[DFT-HSE06] Au4BaO4Sr (space group I-4m2) (remark: doubtful: it includes the strain energy of another functional's geometry): ΔH_mix relative to BaAu2O2 (I41/amd) and SrAu2O2 (I41/amd) = 3.730 meV/atom